Simulation summary

We ran PBEsol on a (001) film of BaSr (about 10 Å thick, with Eu for the outermost Sr) and found that its mean NN distance is 4.093 Å, its vertical distance between the top and bottom atoms is 7.388 Å and its substituent–host NN distance in the slab is 4.055 Å.
When the (100) surface of La2TaN3O (Immm) (4.0 Å film) is calculated with r2SCAN, the electron affinity is 1.33 eV.
When Hg$_{2}$ZnO$_{3}$ (100) (Cmc2$_{1}$, #36) (10.5 Å film) is calculated with r2SCAN+D3(BJ), the electron affinity is 4.81 eV.
When a neutral He$_{i}$ center in Cr$_{3}$N (P312, #149) (24-atom cell, N-rich) is calculated with PBEsol, the defect formation enthalpy ΔH$_{f}$ is 3.62 eV.